The reaction MoCl5 → MoCl4* + Cl* at a full inhibitor layer of FC6H4NH2 (bound by FC6H4NH2 + OH* → C6H5NF* + H2O; 3.6 per nm²) on a-Al2O3 with an OH site density of 7.2 sites/nm² (supercell area 1.11 nm², p_gas = 10 Pa) was studied in transition-state theory on optB88-vdW//r2SCAN+rVV10 (remark: not checked against measurements; an unconfirmed saddle; one patch of a glass that a learned potential made; the adsorbed precursor is ionized, so this holds only at about one per cell; the slab has a lower form; with estimated vibrations), where its log10 of the forward rate constant from the adsorbed state (s⁻¹) at 400 °C equals 0.3.

Within transition-state theory on optB88-vdW//r2SCAN+rVV10, the reaction Hf(NMe2)4 → Hf(NMe2)3* + NMe2* (Hf(NMe2)4 = tetrakis(dimethylamido)hafnium) at a full inhibitor layer of pinacolborane (bound by HBpin → BC6H12O2* + ½ H2; 2.7 per nm²) on clean tungsten (110) surface (supercell area 1.48 nm², p_gas = 10 Pa) (remark: not checked against measurements; from a constrained structure, not a true saddle; the inhibitors move aside, over an unknown barrier; with estimated vibrations) is found to have a log10 of the forward rate constant from the adsorbed state (s⁻¹) at 250 °C of -40.4.

The reaction B2H6 → B2H5* + H* (with further changes of bonds) on H/Ge(100)-(2×1) at one H per dimer atom (supercell area 1.28 nm², p_gas = 10 Pa) was studied in transition-state theory on HSE06-D3(BJ)//r2SCAN+rVV10 (remark: r2SCAN+rVV10 missed its lab check on sticking probabilities; a lower path may exist; with estimated vibrations), where its log10 of the forward rate constant from the adsorbed state (s⁻¹) at 250 °C equals -18.2.

Within transition-state theory on HSE06-D3(BJ)//r2SCAN+rVV10, the reaction Hf(NEtMe)4 → Hf(NEtMe)3* + NEtMe* (with further changes of bonds; Hf(NEtMe)4 = tetrakis(ethylmethylamido)hafnium) on hydroxylated (-111) surface of monoclinic HfO2 with terminal and bridging OH coverages of 2.3 and 2.3 nm⁻², respectively (supercell area 1.31 nm², p_gas = 10 Pa) (remark: r2SCAN+rVV10 missed its lab check on sticking probabilities; crowded by its periodic images; with estimated vibrations) is found to have a log10 of the forward rate constant from the adsorbed state (s⁻¹) at 250 °C of 5.4.

Within transition-state theory on optB88-vdW//r2SCAN+rVV10, the reaction Ru(tmm)(CO)3 → Ru(tmm)(CO)2* + CO* (Ru(tmm)(CO)3 = tricarbonyl(trimethylenemethane)ruthenium) at a full inhibitor layer of acetone (bound by acetone → C3H5O* + ½ H2; 4.4 per nm²), less one molecule per cell, on clean ruthenium (0001) surface (supercell area 1.57 nm², p_gas = 10 Pa) (remark: not checked against measurements; a lower path may exist; from a constrained structure, not a true saddle; the inhibitors move aside, over an unknown barrier; the rate leaves out the wait in a deeper state, so may be far too fast; the top may be a constrained point on the way into the layer; with estimated vibrations) is found to have a log10 of the forward rate constant from the adsorbed state (s⁻¹) at 250 °C of 5.8.

The reaction Co(CO)3(NO) → Co(CO)3* + NO* at a full inhibitor layer of aniline (bound by aniline → C6H6N* + ½ H2; 5.4 per nm²) on clean copper (111) surface (supercell area 1.48 nm², p_gas = 10 Pa) was studied in transition-state theory on optB88-vdW//r2SCAN+rVV10 (remark: not checked against measurements; a structure isn't fully relaxed; a surface atom is drawn up, over an unknown barrier; from a constrained structure, not a true saddle; with estimated vibrations), where its log10 of the forward rate constant from the adsorbed state (s⁻¹) at 250 °C equals -39.6.

Within transition-state theory on optB88-vdW//r2SCAN+rVV10, the reaction MoO2Cl2 → MoO2Cl* + Cl* at a full inhibitor layer of pyridine (bound by pyridine → C5H4N* + ½ H2; 4.5 per nm²) on clean TiN(100) (supercell area 1.78 nm², p_gas = 10 Pa) (remark: not checked against measurements; from a constrained structure, not a true saddle; the adsorbed precursor is ionized, so this holds only at about one per cell; the top may be a constrained point on the way into the layer; with estimated vibrations) is found to have a log10 of the forward rate constant from the adsorbed state (s⁻¹) at 400 °C of 5.4 and a log10 of the site-normalised forward rate (s⁻¹) at 400 °C, reverse step neglected of 0.6.

The reaction Ru(EtCp)2 → C14H17Ru* + H* (by C-H scission; Ru(EtCp)2 = bis(ethylcyclopentadienyl)ruthenium) at a full inhibitor layer of pyridine (bound by pyridine → C5H4N* + H*; 2.0 per nm²), less one molecule per cell, on amorphous MoO3 with 4.1 OH per nm² (a model of molybdenum's native oxide) (1.46 nm² cell, gas at 10 Pa) was studied in transition-state theory on rev-vdW-DF2//r2SCAN+rVV10 (remark: not checked against measurements; an unconfirmed saddle; its electronic state is in doubt; one patch of a glass that a learned potential made; with estimated vibrations), where its log10 of the forward rate constant from the adsorbed state (s⁻¹) at 250 °C equals -8.1.

Within transition-state theory on rev-vdW-DF2//r2SCAN+rVV10, the reaction MoF6 → MoF4* + F* + F* at a full inhibitor layer of butylphosphonic acid (bound by BuPO3H2 → PC4H10O3* + ½ H2; 5.9 per nm²), less one molecule per cell, on clean molybdenum (110) surface (supercell area 1.54 nm², p_gas = 10 Pa) (remark: not checked against measurements; each molecule is taken to wait as the bound ion; from a constrained structure, not a true saddle; its electronic state is in doubt; other bonds change too; the adsorbed precursor is ionized, so this holds only at about one per cell; the reference layer relaxed to a lower form; the top may be a constrained point on the way into the layer; with estimated vibrations) is found to have a log10 of the forward rate constant from the adsorbed state (s⁻¹) at 400 °C of -11.9.

Within transition-state theory on optB88-vdW//r2SCAN+rVV10, the reaction [C4H7O]* + Hf(NMe2)4 → NMe2* + [C4H7O]Hf(NMe2)3* (Hf(NMe2)4 = tetrakis(dimethylamido)hafnium) at a full inhibitor layer of butanal (bound by butanal → C4H7O* + H*; 3.8 per nm²) on bare TiSi2(001) in the C54 phase (supercell area 1.57 nm², p_gas = 10 Pa) (remark: not checked against measurements; from a constrained structure, not a true saddle; the slab has a lower form; with estimated vibrations) is found to have a log10 of the forward rate constant from the adsorbed state (s⁻¹) at 250 °C of -7.5.

Within transition-state theory on HSE06-D3(BJ)//r2SCAN+rVV10, the reaction Ru(tmm)(CO)3 → Ru(tmm)(CO)2* + CO (Ru(tmm)(CO)3 = tricarbonyl(trimethylenemethane)ruthenium) at a full inhibitor layer of aniline (bound by aniline + OH* → C6H6N* + H2O; 4.3 per nm²), less one molecule per cell, on a-InGaZnO4 with an OH site density of 6.9 sites/nm² (supercell area 1.16 nm², p_gas = 10 Pa) (remark: not checked against measurements; a higher saddle may lie on the way; one patch of a glass that a learned potential made; the slab has a lower form; with estimated vibrations) is found to have a log10 of the forward rate constant from the adsorbed state (s⁻¹) at 250 °C of -18.2.

Within transition-state theory on optB88-vdW//r2SCAN+rVV10, the reaction Ru(EtCp)2 → C14H17Ru* + H* (by C-H scission; Ru(EtCp)2 = bis(ethylcyclopentadienyl)ruthenium) at a full inhibitor layer of butanethiol (bound by BuSH → C4H9S* + ½ H2; 7.0 per nm²) on bare Rh(111) (0.99 nm² cell, gas at 10 Pa) (remark: not checked against measurements; a surface atom is drawn up, over an unknown barrier; from a constrained structure, not a true saddle; its electronic state is in doubt; r2SCAN+rVV10's magnetism here may be an artefact; with estimated vibrations) is found to have a log10 of the forward rate constant from the adsorbed state (s⁻¹) at 250 °C of -35.5.

The reaction O-H* + Mo(MeCp)(CO)2(NO) → O-Mo(CO)2(NO)* + MeCpH (Mo(MeCp)(CO)2(NO) = dicarbonyl(methylcyclopentadienyl)(nitrosyl)molybdenum) at a full inhibitor layer of (dimethylamino)trimethylsilane (bound by SiMe3(NMe2) + H* → SiC3H9* + C2H7N; 2.8 per nm²) on a-SiO2 with an OH site density of 4.1 sites/nm² (supercell area 1.45 nm², p_gas = 10 Pa) was studied in transition-state theory on rev-vdW-DF2//r2SCAN+rVV10 (remark: not checked against measurements; a higher saddle may lie on the way; a structure isn't fully relaxed; from a constrained structure, not a true saddle; one patch of a glass that a learned potential made; the slab has a lower form; with estimated vibrations), where its log10 of the forward rate constant from the adsorbed state (s⁻¹) at 250 °C equals -22.8.

The reaction Ru(tmm)(CO)3 → Ru(tmm)(CO)2* + CO (Ru(tmm)(CO)3 = tricarbonyl(trimethylenemethane)ruthenium) at a full inhibitor layer of pinacolborane (bound by HBpin + H* → BC6H12O2* + H2; 1.7 per nm²) on amorphous Si3N4 surface with 4.3 NH2 nm⁻² and 4.3 NH nm⁻² (supercell area 1.16 nm², p_gas = 10 Pa) was studied in transition-state theory on HSE06-D3(BJ)//r2SCAN+rVV10 (remark: not checked against measurements; from a constrained structure, not a true saddle; its edge-sharing tetrahedra may be unusually reactive; one patch of a glass that a learned potential made; the constraint may raise the top; the slab has a lower form; with estimated vibrations), where its log10 of the forward rate constant from the adsorbed state (s⁻¹) at 250 °C equals -14.2.

Within transition-state theory on rev-vdW-DF2//r2SCAN+rVV10, the reaction Ru(cymene)(chd·H)* + H2 → RuH(cymene)(chd·H)* + H* (with that H on an atom that held the fragment) on amorphous Ta2O5 with an OH density of 4.7 nm⁻² and an adsorbed O-Ru(cymene)(chd·H)* left by O-H* + Ru(cymene)(chd) (supercell area 1.27 nm², p_gas = 10 Pa) (remark: not checked against measurements; a lower path may exist; one patch of a glass that a learned potential made; the slab has a lower form; with estimated vibrations) is found to have a log10 of the forward rate constant from the adsorbed state (s⁻¹) at 250 °C of 2.2.

Within transition-state theory on rev-vdW-DF2//r2SCAN+rVV10, the reaction Ru(acac)3 → Ru(acac)2* + acac* (Ru(acac)3 = tris(acetylacetonato)ruthenium) on hydroxylated monoclinic ZrO2(-111) with 4.5 bridging OH nm⁻² (supercell area 1.33 nm², p_gas = 10 Pa) (remark: this method missed its lab check on sticking probabilities; a lower, reacted state exists; with estimated vibrations) is found to have a log10 of the forward rate constant from the adsorbed state (s⁻¹) at 250 °C of 2.0.